Simulation summary

## butanal adsorbed on α-cristobalite SiO2(101) with 2.4 OSiMe3 and 2.4 OH per nm², coverage 0.61 per nm², reacted: C5H11O (with CH3 from the surface, on Si)
ωB97M-V//r2SCAN+rVV10 results
remark: not checked against measurements; one of several forms of this termination; other products may be lower
E_ads for reactive adsorption from the gas phase (negative if exothermic): -1.96 eV

## the gas-phase dissociative electron attachment e⁻ + YH(vinyl)2 → YH(vinyl)⁻ + C2H3
ωB97M-V//ωB97X-D3(BJ) results
remark: not checked against measurements
0 K thermochemical threshold energy: 2.91 eV

## C substituting for Si at the Σ9 (221)[1-10] symmetric tilt grain boundary in fluorite CoSi2, one solute atom per 1.27 nm²
PBEsol results
remark: not checked against measurements
free-surface minus interface segregation energy per solute atom (Rice-Wang, negative = embrittling), with the most stable site on either fracture surface: 0.01 eV

## borophosphosilicate glass with three B and two P to 14 Si (modelled as Si28B6P4O75), reaction Si-O + H2 → Si-H + H-O of one molecule with one Si-O bond, at one 1.61 Å bond picked for a low transition state, with the attacked Si bonded to 4 O, and the leaving O to 2 Si at an angle of 149° to the bond
transition-state theory on r2SCAN+rVV10 results
remark: not checked against measurements; the glass is a bond-switching model; other bonds change too; no tunnelling or back reaction
log10 of the attempt frequency in s⁻¹ at 900 °C, including the zero-point energy factor: 11.6

## surface reaction RhCl(CO)₂(ads) + AlH₂(ads) → Rh(CO)₂(ads) + AlH₂Cl(ads) on Al/Rh-terminated RhAl(110)
RPBE//rev-vdW-DF2 results
remark: this method puts whole depositions too far uphill
ΔrE for separately adsorbed species: -1.56 eV

## CH₂(ads) on TiN(111) with NH termination, one NH on every next nitrogen lattice site, molecular adsorbate, areal density 1.08 nm⁻²
r2SCAN+rVV10 results
remark: an idealized termination; at best metastable, as a reacted form is lower in r2SCAN+rVV10
distortion energy of the surface on adsorption: 1.23 eV
adsorbate deformation energy: 0.18 eV
interaction energy (E_int) of the distorted fragments, adsorbate and surface: -3.71 eV
change in nonlocal dispersion energy on adsorption: -0.16 eV
ΔE_ZPE on adsorption: 0.26 eV
highest harmonic vibrational frequency of the adsorbate: 3055 cm⁻¹

## melt-quenched amorphous InGaZnO₄ (quench rate 3 K/ps), O atom (bonded to 3 In and 1 Ga; to 2 In and 1 Ga without the defect; 3.62 Å from the defect) at an O vacancy (charge 0; the missing O was bonded to 2 Ga and 1 Zn; nearest metals Zn at 1.4 Å, Ga at 1.6 Å, Ga at 2.6 Å, Ga at 3.2 Å and Zn at 3.5 Å)
HSE06 on r2SCAN geometries results
remark: such values missed their lab check; a learned potential made the glass
C_Q(¹⁷O): 3.95 MHz

## amorphous InGaZnO_x (In/Ga/Zn molar ratio 2/1/3), O atom (neighbours Zn at 1.91 Å (which has 4 O), Zn at 1.91 Å (4 O), Zn at 1.96 Å (4 O), Zn at 2.30 Å (5 O); 2.58 Å from the defect) at an O vacancy (charge +2; the missing O was bonded to 1 In and 2 Zn; nearest metals Zn at 2.2 Å, Zn at 2.3 Å, In at 2.4 Å, Zn at 3.1 Å and In at 3.1 Å)
r2SCAN ΔSCF results
remark: not checked against measurements; a learned potential made the glass; without the cell's charged background, about 0.2 eV higher per unit of positive charge
O 1s core-level shift (CLS) from the mean O binding energy in the pristine film: -0.26 eV

## CN-covered Al-terminated θ-CuAl₂(001), in-plane cell area 1.46 nm²
r2SCAN+rVV10//rev-vdW-DF2 results
remark: not checked against measurements; the surface itself rearranges; lies above a mixture of thinner and denser layers in rev-vdW-DF2
average formation energy ΔE_form per adsorbed species at 5.5 adsorbates/nm², with gaseous CH₄, NH₃ and H₂ as references: 2.55 eV
average formation energy ΔE_form per adsorbed species at 8.2 adsorbates/nm², with gaseous CH₄, NH₃ and H₂ as references: 2.67 eV

## pre-reaction complex of the gas-phase silylation AlCl₃ + SiH₂Cl₂ → Al(SiHCl₂)Cl₂ + HCl, multiplicity: singlet
ωB97X-D3(BJ) results
H-Cl internuclear distance for the bond formed in going from reactants to products: 3.10 Å
Mayer bond order of the new H–Cl bond made by the reaction: 0.00

## dissociation of adsorbed CH₃N(CH)CH₂CH₂N(CH₂)CH₃ into adsorbed CH₃N(C)CH₂CH₂N(CH₂)CH₃ and H on the Al/Co-terminated CoAl(110) surface
r2SCAN+rVV10//rev-vdW-DF2 results
remark: the same calculation in rev-vdW-DF2 missed its lab check; the slab's lower magnetic state isn't used
barrier height from the adsorbed reactant to the transition state: 0.29 eV

## bare Ru(0001), Ru atom (in C8H10O2Ru; bonded to 6 C, and to 2 Ru of the surface) of the adsorbed product of the step Ru(dmbd)(CO)3 → Ru(dmbd)(CO)2* + CO* (dmbd = 2,3-dimethylbutadiene), coverage 0.99 per nm²
r2SCAN+rVV10 results
remark: the product may have lower forms
d_min(Ru–C): 2.00 Å
d_max(Ru–C): 2.30 Å
shortest bond length Ru-Ru (to the surface): 2.55 Å
longest bond length Ru-Ru (to the surface): 2.61 Å
perpendicular height above the outermost heavy atom of the adsorbate-free substrate: 2.1 Å

## Ag adatom on Ag(111), 3% biaxial compression
r2SCAN+rVV10 results
remark: not checked against measurements
Ea for hopping along the fast-diffusion direction: 0.043 eV

## elementary step CHCHCC* → CHCHC* + C* on Al₃Ti(110) with Al termination
rev-vdW-DF2 results
remark: not checked against measurements
ΔrE for separately adsorbed species: 0.48 eV

## W (110), bare, reaction Mo(PhEt)2 → C16H19Mo* + H* (by C-H scission; Mo(PhEt)2 = bis(ethylbenzene)molybdenum) at a full inhibitor layer of bis(dimethylamino)dimethylsilane (bound by SiMe2(NMe2)2 → SiC4H12N* + C2H6N*; 1.3 per nm²), A = 1.48 nm² per cell
r2SCAN+rVV10 results
remark: the inhibitors move aside, over an unknown barrier
transition-state Bader charge of the reacting C atom: -0.23 e
transition-state Bader charge of the reacting H atom: -0.14 e

## dissociation of H₂S₂O₃ into H⁺ and HS₂O₃⁻ in aqueous solution, ligand, in any protonation state: thiosulfate
LC-ωPBE-D3(BJ)/SMD//B3LYP-D4 with no outer waters and a literature proton hydration energy results
remark: the same calculation in ωB97M-V/SMD missed its lab check; the method's mean absolute error on like measurements is 3.8 log units
acid ionization constant (pK_a) at 25 °C: -9.6

## monoclinic HfO2 (P21/c), Mn on Hf's site, charge -1, spin 2, about C1 symmetry, nucleus: O with 3 Hf at 2.06 to 2.11 Å, 2.72 Å from the atom with the most spin
r2SCAN on HSE06 geometries results
¹⁷O quadrupole coupling constant: 1.94 MHz
Voronoi spin population of the atom: 0.017 electrons

## gas-phase dissociation Mg(vinyl)2⁺ → Mg(vinyl) + C2H3⁺
ωB97M-V//ωB97X-D3(BJ) results
remark: not checked against measurements
dissociation energy at 0 K: 3.16 eV

## Mo(CO)6 adsorbed on bare rutile TiO2(110), coverage 0.87 per nm², intact
r2SCAN+rVV10 results
shortest adsorbate–surface O–Ti distance: 2.55 Å
largest change in molybdenum-carbon bond length on adsorption: 0.015 Å

## Pt (Fm-3m), free-standing 0.93 nm diameter [111] nanowire, 31 atoms per repeat, 300 K, current along the wire
PBEsol results
remark: not checked against measurements; very sensitive to the Fermi level
ballistic conductance for a Fermi level shift of -0.2 eV: 1.66 G₀
ballistic conductance for a Fermi level shift of -0.1 eV: 4.09 G₀
ballistic conductance for a Fermi level shift of +0.1 eV: 9.39 G₀
ballistic conductance for a Fermi level shift of +0.2 eV: 6.73 G₀

## GaAs (gallium arsenide), As_Ga center, lowest-energy configuration for each charge state
r2SCAN results
defect relaxation volume for q = 0: 11.5 Å³
slope of the defect formation energy versus biaxial strain in the (001) plane (tensile positive) for charge state 0: -59 meV/%
formation energy change per unit tensile strain under [110] uniaxial stress, defect charge 0: -29 meV/%

## the gas-phase dissociative electron attachment e⁻ + SnBr3I → SnBr2I + Br⁻
PBE0-D3(BJ)//ωB97X-D3(BJ) results
remark: not checked against measurements
0 K thermochemical threshold energy: -0.38 eV

## corundum (alumina), F_O–v_Al pair, charge 0, spin 1, about C1 symmetry, nucleus: Al with 6 O at 1.82 to 1.98 Å, 1.93 Å from the atom with the most spin
HSE06 results
remark: the isotropic part lacks core polarization
isotropic ²⁷Al HFCC: -12.3 MHz
b(²⁷Al) = (A∥ − A_iso)/2: 0.65 MHz

## the aqueous cleavage of the Si-O bond of Si(CH3)2-O in the ring Si(CH3)2O(SiH2O)2 (a cluster model of a low-k organosilicate) by water, 3 further explicit waters, in pure water, an alternative to the lowest path found, associative path
PBE0-D3(BJ)/SMD//B3LYP-D4 results
remark: this method missed its lab check
Gibbs free energy barrier at 25 °C (largest rise from the reactants or any preceding minimum): 130.7 kJ mol⁻¹